aqueous-phase [Mn(C3H4N2)2(H2O)5]2+, pentagonal bipyramidal, sextet, ligand bound by 2 ring N, protonated at ring N ×2; ligand, in any protonation state: pyrazole / ωB97M-V/SMD//B3LYP-D4 with no outer waters / IAO partial charge of Mn: 1.44 e / mean intrinsic atomic orbital charge per pyrazole ligand: 0.11 e / mean IAO charge of the aqua ligands: 0.07 e / charge of the most positive hydrogen atom in the intrinsic atomic orbital basis: 0.426 e / spin population ρs(Mn): 4.81